- NaCl-type scandium bismuthide: r2SCAN+rVV10 shear modulus 38 GPa, Young's modulus of elasticity 95 GPa
- Be2IrTi in Fm-3m: DFT (r2SCAN) shear modulus 71 GPa, Young's modulus of elasticity 191 GPa
- Hf2Mn3Si in P63/mmc: DFT (r2SCAN) shear modulus 104 GPa, Young's modulus of elasticity 238 GPa
- MoNb2Ti3 in P21/m: DFT (r2SCAN) shear modulus 46 GPa, Young's modulus of elasticity 126 GPa
- PbSe3 in P21/m: r2SCAN+rVV10 shear modulus 10 GPa, Young's modulus of elasticity 25 GPa
- rock salt strontium sulfide: r2SCAN+rVV10 shear modulus 36 GPa, Young's modulus of elasticity 89 GPa
- NdO15P5Rb2 in Cc: DFT (r2SCAN) shear modulus 29 GPa, Young's modulus of elasticity 74 GPa
- Ti3NbC in C2/m: DFT (r2SCAN) shear modulus 60 GPa, Young's modulus of elasticity 160 GPa